DFT results

Crystal	Symmetry	System	Method	Remark	Calculated band gap [eV]	measured
tetragonal TiSiO$_{4}$	P$\bar{4}$2$_{1}$m, tetragonal	-	HSEsol	-	3.2	-
trigonal SnPtS$_{2}$Se$_{2}$	P3m1, trigonal	-	HSE06	-	0.5	-
trigonal CsLi$_{3}$S$_{2}$	P$\bar{3}$m1, trigonal	-	PBE	-	2.7	-
MoCoZn2	P4/mmm	+2.25% shear strain between [001] and [110]	PBE	-	0.0	-
NdRh₃C	Pm3̄m, #221	-	r²SCAN	4f levels left out	0.0	-
K2GeF6	P-3m1	on the lattice of K2IrF6	HSE03	-	8.2	-
rhombohedral Al$_{2}$NP	R3m, rhombohedral	-	PBEsol+D3(BJ)	-	0.0	-
orthorhombic NbTaV$_{2}$Si$_{4}$	Pmm2, orthorhombic	-	PBEsol	-	0.0	-
TiS2	P-3m1	+2.4% biaxial strain in the (0001) plane, other dimensions held	PBE+D3(BJ)	-	0.0	unstrained TiS2 (C6 (CdI2 type), P-3m1): optical gap 0.7 eV (298 K, near-stoichiometric, slightly Ti-rich)
trigonal CdZn$_{2}$Te$_{3}$	P3m1, trigonal	pressurized to 2 GPa	HSE06@PBE	-	1.6	-
tetragonal ScGaN$_{2}$	P4/mmm, tetragonal	-	LAK	-	0.1	-
Li7Pb2	Cmmm	+1.5% uniaxial strain along [100], other dimensions held	PBE	-	0.0	-
tetragonal ScBa$_{2}$BiO$_{6}$	P4/mmm, tetragonal	-	r²SCAN	-	0.0	-
alpha-SnS	Pnma, orthorhombic	-	HSE06	-	1.2	band gap 1.1 eV (herzenbergite, indirect)
orthorhombic HfZr$_{3}$O$_{8}$	Pmm2, orthorhombic	-2.4% [010] uniaxial strain	PBEsol	-	4.1	-
trigonal Al$_{3}$As$_{2}$Sb	P3m1, trigonal	-	HSE06	-	1.4	-